Q: What does DFT (r2SCAN) give for the 197Au Mössbauer effect in In2Au2AgMgY3 in Amm2?
A: The electric quadrupole splitting at the gold nucleus is 2.49 mm/s, the EFG V_zz (Au) is 22.6 ×10²¹ V/m² and the quadrupole asymmetry parameter for gold is 0.48.

Q: What does DFT (r2SCAN) give for the 193Ir Mössbauer effect in In2Pt2IrSc5 in P4/mbm?
A: The electric quadrupole splitting at the iridium nucleus is 1.32 mm/s, the EFG V_zz (Ir) is 8.58 ×10²¹ V/m² and the quadrupole asymmetry parameter for iridium is 0.00.

Q: What does DFT (r2SCAN) give for the 197Au Mössbauer spectrum of La2Au6Sn in P-3m1?
A: The electric quadrupole splitting at the gold nucleus is -0.98 mm/s, the EFG V_zz (Au) is -9.00 ×10²¹ V/m² and the quadrupole asymmetry parameter for gold is 0.41.

Task: estimate the DFT (r2SCAN) result for the 193Ir Mössbauer spectrum of TiIrAu in Cmcm.
Answer: electric quadrupole splitting at the iridium nucleus -1.75 mm/s, EFG V_zz (Ir) -10.9 ×10²¹ V/m² and quadrupole asymmetry parameter for iridium 0.52